Computed values

Crystal, Space group, System, Method, Remark, Specific surface energy [J m-2], measured
Ca₃Mg₄, "I4/mmm, no. 139", "(101)-oriented surface, slab thickness = 3.7 Å", MEAM (force field), -, 0.56, -
Al₃NiTa₂, "P6₃/mmc, no. 194", "(10-10)-oriented surface, slab thickness = 4.4 Å", DFT (LDA), doubtful: it includes the strain energy of another functional's geometry, 2.61, -
Sr2Pd2Ga, Fdd2, "(100) surface, 10.1 Å film", DFT-r2SCAN, doubtful: it includes the strain energy of another functional's geometry, 0.90, -
Al₅PRu₆, "Immm, no. 71", "(001)-oriented surface, slab thickness = 12.5 Å", DFT-HSE06, doubtful: it includes the strain energy of another functional's geometry, 2.59, -
MgNbZn₂, "P4/mmm, no. 123", "(110)-oriented surface, slab thickness = 4.1 Å", DFT (LDA), doubtful: it includes the strain energy of another functional's geometry, 1.60, -
La₂PSr, "R3m, no. 160", "(11-20)-oriented surface, slab thickness = 4.1 Å", HISS, doubtful: it includes the strain energy of another functional's geometry, 0.73, -
Mn, "Pm-3n, no. 223", "(110)-oriented surface, slab thickness = 8.5 Å", SevenNet-l3i5 (machine-learned potential), -, 2.81, -
rhombohedral Ni₃Se₂, "R32, no. 155", "(10-10)-oriented surface, slab thickness = 5.1 Å", r²SCAN+rVV10, -, 1.16, -
Al₄CoIr₂, "R-3m, no. 166", "(0001)-oriented surface, slab thickness = 6.6 Å", DFT-PBEsol, -, 1.67, -
AlO₅Ti₂, "Cmcm, no. 63", "(001)-oriented surface, slab thickness = 14.5 Å", DFT-r2SCAN, -, 1.63, -
AsCsF₄, "C2, no. 5", "(100)-oriented surface, slab thickness = 11.4 Å", DFT-PBEsol, -, 0.08, -
C₇Ta₆W, "C2/m, no. 12", "(100)-oriented surface, slab thickness = 9.8 Å", DFT-HSE06, doubtful: it includes the strain energy of another functional's geometry, 2.26, -
CuHg₂InSe₄, "Cm, no. 8", "(010)-oriented surface, slab thickness = 8.4 Å", PBEsol+D3, doubtful: it includes the strain energy of another functional's geometry, 0.49, -
In₂NTi₆, "P-3m1, no. 164", "(10-10)-oriented surface, slab thickness = 5.1 Å", DFT-r2SCAN, -, 1.71, -
BaCaS2, P63/mmc, "(11-20) surface, 8.3 Å film", DFT-HSE06, -, 0.65, -
Mo₅Ta₃, "I4/mmm, no. 139", "(100)-oriented surface, slab thickness = 4.5 Å", DFT-PBEsol, -, 3.04, -
anti-K2NiF4-type Br₂K₄O, -, "(100)-oriented surface, slab thickness = 5.1 Å", DFT-HSE06, -, 0.17, -
Cs₂F₆RbSc, "Fm-3m, no. 225", "(110)-oriented surface, slab thickness = 6.6 Å", DFT-r2SCAN, -, 0.28, -
Heusler AlTiZr₂, -, "(110)-oriented surface, slab thickness = 9.5 Å", HSEsol, doubtful: it includes the strain energy of another functional's geometry, 1.93, -
AsGePZn, "Cc, no. 9", "(010)-oriented surface, slab thickness = 15.7 Å", DFT-HSE06, -, 0.74, -
NTa₂Zr, "P4/nmm, no. 129", "(100)-oriented surface, slab thickness = 6.6 Å", DFT-r2SCAN, -, 2.71, -
MnRu₃V₂, "P4/mmm, no. 123", "(101)-oriented surface, slab thickness = 5.7 Å", PET-OMat-S (machine-learned potential), not the ground state, 2.58, -
Br₂Cl₂Cs₂Pb, "I4/mmm, no. 139", "(001)-oriented surface, slab thickness = 8.9 Å", r²SCAN+SOC, doubtful: it includes the strain energy of another functional's geometry, 0.09, -
bcc Fe, -, "(110)-oriented surface, slab thickness = 7.9 Å", DFT-PBEsol, -, 2.91, "Fe (bcc, Im-3m): mean surface energy 2.1 J/m²"
GeMn₂Rh₃, "P-3m1, no. 164", "(11-20)-oriented surface, slab thickness = 8.5 Å", DFT-PBEsol, -, 2.03, -
CMn₂ScSi₂Y, "Cm, no. 8", "(010)-oriented surface, slab thickness = 9.2 Å", optB88-vdW, doubtful: it includes the strain energy of another functional's geometry, 2.30, -
Ag₂In₂MgSr, "P-3m1, no. 164", "(11-20)-oriented surface, slab thickness = 9.4 Å", WC, doubtful: it includes the strain energy of another functional's geometry, 0.90, -
FIRb, "I4/mmm, no. 139", "(001)-oriented surface, slab thickness = 10.3 Å", DFT-r2SCAN, -, 1.04, -
Ga₂Mn₅Zn, "I4/mmm, no. 139", "(100)-oriented surface, slab thickness = 9.4 Å", DFT-PBEsol, doubtful, 2.07, -
CuIr₂Si₃Sr₂, "Amm2, no. 38", "(010)-oriented surface, slab thickness = 10.5 Å", DFT (LDA), doubtful: it includes the strain energy of another functional's geometry, 1.65, -
MgN₄Zr₃, "I4/mmm, no. 139", "(100)-oriented surface, slab thickness = 4.5 Å", HISS, doubtful: it includes the strain energy of another functional's geometry, 1.65, -
In₈Sr, "I4/mmm, no. 139", "(100)-oriented surface, slab thickness = 14.7 Å", r²SCAN+D4, doubtful: it includes the strain energy of another functional's geometry, 0.46, -